Computed values

Formula	Space group	Case	Method	Remark	Quadrupole coupling eQVzz/h of ⁶⁹Ga [MHz]	Net spin on the atom (in its Voronoi cell) [electrons]
monoclinic Ga2O3	-	pair made of the oxygen self-interstitial and the oxygen self-interstitial, charge +1, spin 1/2, about C1 symmetry, nucleus: Ga with 6 O at 1.91 to 2.04 Å, 2.02 Å from the atom with the most spin	r2SCAN on HSE06 geometries	this charge is never the stable one	12.1	-0.002
InGaZnO4	P2/m, #10	pair made of a vacancy on the zinc sublattice and hafnium incorporated on the indium sublattice, Ga and Zn ordered in rows, charge 0, spin 1/2, on the In site with 6 O at a mean 2.19 Å, about C1 symmetry, nucleus: Ga with 5 O at 1.87 to 2.18 Å, 1.89 Å from the atom with the most spin	PBEsol on HSE06 geometries	this charge is never the stable one	-7.60	-0.006
wurtzite GaN	P63mc	Ge on Ga's site next to a vacancy of Ga, charge +1, spin 3/2, about C1 symmetry, nucleus: Ga with 4 N at 1.92 to 1.97 Å, 5.18 Å from the atom with the most spin	r2SCAN on HSE06 geometries	the ground state is unsure	-9.78	-0.006
bixbyite In2O3	-	pair made of a vacancy on the indium sublattice and gallium incorporated on the indium sublattice, charge 0, spin 1/2, on the In site with 6 O at a mean 2.19 Å and the In site with 6 O at a mean 2.19 Å, about C1 symmetry, nucleus: Ga with 5 O at 1.88 to 2.12 Å, part of the defect, 3.3 Å from the atom with the most spin	DD-PBE0 on HSE06 geometries	-	-14.9	0.000